DFT results

Within MACE-MPA-0 (machine-learned potential), Al5PAs3Sb in Imm2 (Imm2 configuration, 20% heteroatomic pairs) is found to have a volume of 23.9 Å³ per atom.

Within HSE03, Ti2TaC in P63/mmc (under 5 GPa) is found to have a volume of 13.8 Å³ per atom.